DFT results

CoAu3 in Pm-3m was studied in PBEsol (remark: not the ground state), where its formation energy equals 0.25 eV/atom.